First-principles data

crystal; symmetry; system; functional; remark; defect formation enthalpy ΔHf [eV]
ordered ZrGe0.5Si0.5O4; I-4; point defect V_O^{×} (next to 1 Si), pure-element reservoirs, 24-atom supercell; SevenNet-l3i5 (machine-learned potential); -; 5.73
MoN; P31c; neutral N vacancy (site 2 of 2), 48-atom cell, N-rich; DFT (r2SCAN); -; 2.29
SnScSbTe4; -; point defect V_Te^{×} (next to 3 Sb) in a sheet, pure-element reservoirs, 28-atom supercell; SevenNet-l3i5+D3(BJ) (machine-learned potential); -; 1.12
ordered Sn0.5Ge0.5O; P4/nmm; point defect V_Ge^{×}, pure-element reservoirs, 32-atom supercell; DFT (LDA); doubtful: it includes the strain energy of another functional's geometry; 1.83